Task: estimate the binary-encounter-Bethe (BEB) theory on G0W0 levels//ωB97X-D3(BJ) result for gaseous RhCp(PF3) (name: (cyclopentadienyl)(trifluorophosphine)rhodium) (remark: not checked against measurements; a ground state's spin is unsure).
Answer: σ<sub>max</sub> (total electron-impact ionization) 25.1 Å² and electron kinetic energy at the ionisation cross-section peak (E<sub>peak</sub>) 81 eV

Q: What does LDA give for Ba-doped SrTiO<sub>3</sub> perovskite (4 Ba replacing Sr per 8 f.u.) (one quasi-random cell, (111) film at 0% biaxial strain, space group Cc, pseudocubic axes a ≤ b ≤ c) (remark: not checked against measurements; for one orientation of the dopants)?
A: The lattice parameter a is 3.901 Å, the b-axis length is 3.901 Å, the unit cell parameter c is 3.901 Å, the V per formula unit is 59.36 Å³ and the mean metal–anion–metal bridging angle between octahedra is 175.9 degrees.

Task: estimate the HSE06-D3(BJ)//r2SCAN+rVV10 result for the reaction Ga(NH3)* + 3 F* → Ga vacancy + GaF3(NH3)(g) at a top Ga atom (originally bonded to 5 F) on amorphous GaF<sub>3</sub> (a-GaF<sub>3</sub>) (in-plane supercell area: 1.39 nm2) (remark: not checked against measurements; one site of one small amorphous model).
Answer: desorption energy of the volatile etch product 2.68 eV

Q: What does r2SCAN+rVV10 give for the reaction Ta-N + CH3OH → Ta-OCH3 + H-N of one molecule with one Ta-N bond in Ta<sub>3</sub>N<sub>5</sub> in non-crystalline form (for the bond with the lowest-energy transition state found) (remark: barely checked against measurements; a learned potential made the glass; probably about 0.2 eV too low, to judge by coupled cluster on molecules; the search is unsure in glasses with a metal; the molecule may have easier ways to react; the attacked bond doesn't fully break; includes the molecule's move from another atom, where it may react more easily)?
A: The energy barrier relative to the most stable pre-reaction complex at the bond is 0.53 eV.

Q: What does HISS give for H interstitial in amorphous In-Hf-Zn-O (In:Hf:Zn = 3:1:2) (145-atom cell, configuration 1) (remark: a learned potential made the glass; the activation energy is too high, to judge by measurements on In-Ga-Zn oxides)?
A: The E<sub>m</sub> (long-range, from the deepest site), q = +1 is 1.15 eV.

Q: What does transition-state theory on HSE06-D3(BJ)//r2SCAN+rVV10 give for the etch step (*N)2(*NH)HfF + HF(g) → (*N)2HfF2···*NH2 (HF adding across the Hf-N back bond (to *NH); Hf in place of the reacting Si atom; the site also has a dative bond to *NH) on β-phase Si<sub>3</sub>N<sub>4</sub> (0001) surface functionalized with NH<sub>2</sub> at 6.0 groups/nm² and NH at 6.0 groups/nm² (lateral cell size: 1.50 nm²) (remark: r2SCAN+rVV10 missed its lab check on barriers)?
A: The log₁₀ of the barrier-crossing rate (s⁻¹ per free site) from the gas phase at 250 °C and 1 Torr is 2.6, the log₁₀ of the barrier-crossing rate (s⁻¹ per free site) from the gas phase at 600 °C and 1 Torr is 2.9, the log10 k (k in s⁻¹, reaction from the adsorbed state, 25 °C) is 0.9, the log10 k (k in s⁻¹, reaction from the adsorbed state, 250 °C) is 6.3 and the log10 k (k in s⁻¹, reaction from the adsorbed state, 600 °C) is 9.1.

Task: estimate the rev-vdW-DF2 result for the band of the O-H stretch of hydrogen-bonded OH bonded to Si (the lower in wavenumber of 2 such; one mode per cell) at the reacting site after the step O-SiMe3* + ZrCp(NMe2)3 → O-Zr(C5H5)(NMe2)2* + SiMe3(NMe2) (earlier: SiMe3(NMe2) binds at O-H and loses NMe2 as HNMe2) on hydroxylated (101) face of α-cristobalite SiO<sub>2</sub> with 4.9 OH nm⁻² present as single silanols (slab model with a cell area of 1.6 nm²) (remark: not checked against measurements; the product may have lower forms).
Answer: infrared intensity I<sub>⊥</sub> (per cell, field perpendicular to the surface plane) 930 km/mol

Q: What does r2SCAN on r2SCAN+rVV10 geometries give for a Cl atom (in Cl4W; bonded to W; one of 2 alike) of the adsorbed product of the step WCl5 → WCl4* + Cl* on clean (111) surface of aluminum (adsorbed at a surface density of 0.91 × 10¹⁴ per cm²) (remark: the product may have lower forms)?
A: The Bader effective charge of chlorine in the ground state is -0.61 e, the Q<sub>Bader</sub> of Cl (final state, incl. core-hole charge) is -0.03 e and the Bader electrons gained by the adsorbate upon core-hole creation (overestimates the charge transfer) is 0.66.

Task: estimate the r2SCAN+rVV10 result for polar orthorhombic (Pca21) Hf0.5Zr0.5O2 with Be on 3.12% of the cation sites and compensating vacancies on 1.56% of the O sites (clamped to the polar phase's (001) plane at -2% biaxial strain, in its own lowest orientation, one quasi-random Zr16Hf15BeO63 cell).
Answer: effective coordination number (ECN) of O 3.2 and mean bond length around O 2.102 Å

Task: estimate the ωB97M-V//r2SCAN+rVV10 result for the reaction AlI* + 2 F* → Al vacancy + AlF2I(g) at a top Al atom (originally bonded to 5 F) on α-AlF<sub>3</sub>, (11-20) surface (in-plane supercell area: 1.39 nm2) (remark: not checked against measurements).
Answer: desorption energy of the volatile etch product 4.07 eV

Task: estimate the DD-r2SCAN result for a N<sub>i</sub> center in monoclinic zirconia (#14) (overall spin moment 1 μB when the defect charge is +2, 0 μB when it is +1).
Answer: configuration coordinate displacement ΔQ for the +2/+1 transition 3.00 amu^½ Å and largest atomic displacement between the +2 and +1 charge states 0.44 Å

Q: What does r²SCAN give for interstitial F in amorphous In-Ga oxide (In:Ga = 3:1) (mean over sites) (remark: a learned potential made the glass; not checked against measurements; a lower hop is often missed; one hop doesn't show how mobile it is)?
A: The minimum migration barrier for a single F hop in the -1 charge state is 0.93 eV.

Task: estimate the rev-vdW-DF2 result for a 6-layer stack of WSe2 in AbA CaC BcB CaC AbA BcB stacking (sites lettered from the bottom, anions in capitals) (remark: not checked against measurements).
Answer: a (fixed at the monolayer value) 3.299 Å, potential step (top vacuum minus bottom vacuum) -53.4 mV and 2D electric polarization along the upward surface normal -0.473 pC/m

Task: estimate the DD-r2SCAN result for the (In<sub>Si</sub> + Pt<sub>Si</sub>) complex in c-silicon (overall spin moment 1 μB when the defect charge is 0, 0 μB when it is -1) (remark: from an extrapolated curve; such barriers missed their lab check, and real ones can be far lower).
Answer: classical barrier to electron trapping by the defect in charge state 0, from configuration-coordinate curves 0.11 eV

Q: What does LAK on r2SCAN geometries give for a Ga atom (bonded to 5 O; to 6 O without the defect; 3.84 Å from the defect) at an O vacancy (charge +2; the missing O was bonded to 4 Ga; nearest metals Ga at 2.1 Å, Ga at 2.1 Å, Ga at 2.3 Å, Ga at 2.4 Å and Ga at 3.1 Å) in am-Ga<sub>2</sub>O<sub>3</sub> (remark: such values missed their lab check; a learned potential made the glass)?
A: The NQCC C_Q for Ga-71 is -14.3 MHz.

Task: estimate the result of a mean-field microkinetic model on RPBE//rev-vdW-DF2 (worse than guessing on published processes) for thermal atomic layer deposition of Mo<sub>5</sub>Si<sub>3</sub> on Si-terminated Mo<sub>5</sub>Si<sub>3</sub>(110) using Mo((CH<sub>3</sub>)<sub>3</sub>CN)2(N(CH<sub>3</sub>)<sub>2</sub>)2 followed by SiH<sub>3</sub>Cl (doses: 10 Pa for 2 s then 100 Pa for 10 s, with 5 s purges) (remark: this model missed its lab check; growth from the precursor alone may be false; the model has no sink for the precursor's carbon, so any that stays limits growth; some by-products' volatility is assumed; saturation is unsure, as dense layers rebuild the surface; no growth of Mo5Si3; that may be false, as this functional puts deposition too far uphill).
Answer: net Mo growth per cycle at 400 °C 0.00 atoms/nm² and net Si growth per cycle at 400 °C 0.00 atoms/nm²